[DFT (PBEsol)] Si2CGe (P3m1), uniaxially strained by -1.2% along [0001]: frequency of the lowest Γ-point optical mode (negative values denote imaginary frequencies) = 96.00 1/cm